DFT results

Calculations on an In atom (bonded to 6 O; 2.78 Å from the defect) at interstitial H (charge -1; as a hydroxyl; nearest metals In at 2.5 Å, Ga at 2.6 Å, In at 2.8 Å, In at 2.8 Å and Zn at 2.9 Å) in low-density a-InGaZnO4 (ρ = 5.53 g/cm³) with DFT (r2SCAN) (remark: not checked against measurements; a learned potential made the glass; it may ionize in a larger cell; metals trap two of the electrons, and in HSE06 such forms are almost never as stable as charge +1; without the cell's charged background, about 0.2 eV higher per unit of positive charge; with the core hole its sign may differ) yield an initial-state chemical shift of the In 1s binding energy from its mean in the defect-free film of 0.37 eV and a ΔE_B(In 1s, initial state) with respect to the same site in the defect-free cell of 0.29 eV.